| Crystal | Functional | Chlorine-hydrogen distance in the activated complex (bond being broken) [Å] | Modulus of the imaginary harmonic frequency of the transition structure on a rigid slab [cm-1] | Bader charge on the adsorbate in the transition state (net) [e] | ZPE difference between transition state and initial state [eV] |
|---|---|---|---|---|---|
| HCl* to Cl* + H* step over Al-terminated D023 ZrAl₃(110) | rev-vdW-DF2 | 1.48 | 291 | -0.40 | -0.08 |